Computed values

Compound, Symmetry, Method, Remark, Bulk over shear modulus, Longitudinal sound speed [km/s], Transverse sound speed [km/s], Mean sound speed [km/s], Debye temperature [K], Minimum lattice thermal conductivity [W/(m K)]
BaAu2SnSe4, "C2221, no. 20", r2SCAN+rVV10, -, 2.49, 2.69, 1.38, 1.54, 151, 0.33
Sr3ZrV2O9, C2, r2SCAN+U, -, 1.67, 7.41, 4.28, 4.75, 611, 1.7
Ti4Fe2Ga5, "P2/m, no. 10", r²SCAN, "metallic, and in good metals electrons carry most of the heat", 1.70, 5.66, 3.25, 3.61, 435, 1.1
CoNiPt2, "P4/mmm, no. 123", r²SCAN, "metallic, and in good metals electrons carry most of the heat", 2.18, 4.80, 2.56, 2.86, 360, 0.99